{"compound": "SnPtS2Se2", "space_group": "P2/m", "method": "PBE+D3(BJ)", "calculated VBM–CBM gap [eV]": 0.26}
{"compound": "ZrRuPdSi2", "space_group": "I-4m2", "method": "PET-OMat-S (machine-learned potential)", "lowest Γ-point phonon frequency excluding acoustic modes (imaginary reported as negative) [cm-1]": 101.4}
{"compound": "HfZrTi2S8", "space_group": "Pm", "system": "-1.2% biaxial strain parallel to (001)", "method": "GGA-PBEsol", "first-shell S bond distance (max.) [angstrom]": 2.826, "(001) out-of-plane strain [%]": 1.185}
{"compound": "Ta2Mo2S7Se", "space_group": "P3m1", "method": "PBE+D3(BJ)", "a [angstrom]": 3.243, "unit cell dimension c [angstrom]": 24.18, "crystallographic density D_x [g/cm³]": 6.463, "avg. NN distance r_NN [angstrom]": 2.445}